Simulation summary

compound, space group, functional, plasma frequency ωp [eV], RMS Fermi velocity [×10⁵ m/s], resistivity–mean free path product (ρλ) [×10⁻¹⁶ Ω m²], plasma frequency along the direction where it is lowest [eV], maximum plasma frequency [eV], ρ0λ along the best axis [×10⁻¹⁶ Ω m²]
K4Ce3InS8, R-3m, r2SCAN+rVV10, 0.82, 1.42, 244, 0.36, 0.97, 177
Ca2GaGe3, Fmmm, r²SCAN, 4.81, 7.60, 17.3, 2.77, 6.66, 9.78
MgAgAu4Zn2, R-3m, r²SCAN, 7.89, 12.2, 10.1, 6.94, 8.33, 9.33
Nb4AuSnB2, P-6m2, r²SCAN, 3.28, 3.71, 19.9, 2.19, 3.71, 16.3